Simulation summary

Crystal & Symmetry & Method & Result \\
\hline
monoclinic bismuth scandium oxide & - & r2SCAN meta-GGA & lattice thermal conductivity along the a axis at 300 K from the Boltzmann transport equation with r2SCAN 2.70 W/m·K; b-axis κ_l at T = 300 K obtained by solving the BTE with the r²SCAN functional 2.25 W/m·K; phonon thermal conductivity along the c axis at 300 K from r2SCAN Boltzmann transport calculations 2.30 W/m·K; thermal-conductivity-weighted median phonon mean free path at 300 K from r2SCAN BTE calculations 11.5 nm; directionally averaged lattice thermal conductivity κ_l at 300 K for a monoisotopic composition (Peierls–Boltzmann equation, r2SCAN) 2.47 W/m·K; τ_4ph⁻¹/τ_tot⁻¹ for heat-carrying modes (r2SCAN-BTE, T = 300 K) 15.3 % \\
MgCd₃Te₄ & P-43m, cubic & r2SCAN+rVV10 & r2SCAN Boltzmann-transport lattice thermal conductivity κ_l along the best-conducting direction at 300 K 4.19 W/m·K \\